DFT results

DFT-HSE06 predicts that ZnSnPAs (R3m) has a computed energy gap of 0.6 eV.